Zn on Si's site next to a vacancy of Si in diamond cubic Si (Fd-3m) (charge -1, spin 1/2, about Cs symmetry, nucleus: Si with 3 Si at 2.36 to 2.41 Å and 1 Zn at 2.76 Å, 3.62 Å from the atom with the most spin, mean of 2 alike) was studied in HSE06 hybrid DFT, where its net spin on the atom (in its Voronoi cell) equals 0.053 electrons, its net s spin on the atom (in its PAW sphere) equals 0.007 electrons and its net p spin on the atom (in its PAW sphere) equals 0.018 electrons.